Within harmonic transition-state theory on optB88-vdW//rev-vdW-DF2, N2H4* dissociation to 2 NH2* on Mo(321) pre-covered with 10.8 F atoms/nm² (slab area 1.11 × 10⁻¹⁴ cm² per cell) (remark: the same calculation in rev-vdW-DF2 missed its lab check on clean surfaces' barriers) is found to have a log10 of the backward rate constant in s⁻¹ (300 °C, per site at unit coverages) of -9.7.

Within harmonic transition-state theory on RPBE//rev-vdW-DF2, the reaction SiH3CH3* → SiH2CH3* + H* on Si-terminated PtSi(011) (axes b < a < c) precovered with 3.8 CH3 per nm² (slab area 1.58 × 10⁻¹⁴ cm² per cell) is found to have a log10 of the backward rate constant in s⁻¹ (300 °C, per site at unit coverages) of -3.2 and a log10 of the reaction probability per collision from the gas (300 °C, if the layer doesn't block it) of -11.8.